First-principles data

HISS gives a Tl-for-Al substitution in Al2 Ga2 Sr3 [C2/m] (1-in-8 replacement) a mean density of states in a window of roughly ±0.4 eV centred on E_F of 0.409 states/eV per atom.
DFT-r2SCAN predicts that an Y-for-La substitution in T′-La2CuO4 [I4/mmm] (1-in-10 replacement) has a mean density of states in a window of roughly ±0.4 eV centred on E_F of 0.136 states/eV per atom.